{"formula": "titanium iron boride Ti3Fe20B6", "sg": "Fm-3m, #225", "xc": "r2SCAN meta-GGA", "Ti 3d partial density of states at the Fermi level per eV per Ti atom": 0.55, "Fe 3d partial density of states at the Fermi level per eV per Fe atom": 0.70, "B 2p partial density of states at the Fermi level per eV per B atom": 0.21}
{"formula": "K-Ba-Pb-Bi compound K2BaPbBi2", "sg": "Pmc2_1, #26", "xc": "r²SCAN+rVV10", "modulus of rigidity (G) [GPa]": 8.9, "Young's modulus E [GPa]": 23.5, "transverse contraction ratio": 0.32, "volumetric mass density [g/cc]": 5.83, "bulk modulus [GPa]": 21.7, "universal anisotropy factor AU": 0.96}